Simulation summary

With LDA, we obtain for FeZn in Pm-3m, no. 221 a formation energy of 0.07 eV per atom.
Calculations on Ga4AsP2Sb in I-4, no. 82 with HSE06 yield a formation energy of -0.41 eV per atom.
With LDA, we obtain for ZrPt2S2Se4 in P3m1, no. 156 (+4.5% shear strain between [11-20] and [1-100]) a density of states within about 0.2 eV of the Fermi level of 0.136 states/eV per atom.
With r2SCAN, we obtain for ScGe2 in Cmcm, no. 63 (+1.2% uniaxial strain along [001]) a longest distance from Ge to its first shell of neighbours of 3.063 Å and a mean transverse strain of -0.335 %.
Calculations on TlNO3 in R3m, no. 160 with HSE12s yield a calculated smallest direct gap of 5.342 eV.
Calculations on OsHBr6 in C2/m, no. 12 (at 8 GPa) with r2SCAN+D3(BJ) yield a longest distance from Os to its first shell of neighbours of 2.465 Å and a change in volume of -22.25 %.
With PBEsol, we obtain for Be2Zn5S4Se3 in R3m, no. 160 a lowest optical phonon at the zone centre (negative if imaginary) of 34.82 cm⁻¹, a mean electronic relative permittivity of 6.319, a mean lattice thermal conductivity at 300 K of 11.59 W/(m K), a lattice thermal conductivity across the c axis at 300 K of 13.36 W/(m K), a lattice thermal conductivity along the c axis at 300 K of 8.042 W/(m K) and a mean lattice thermal conductivity at 300 K with a single isotope of each element of 12.13 W/(m K).
Calculations on Cs2Ga2BrCl5 in P1, no. 1 with PBEsol yield a static dielectric constant of 6.1.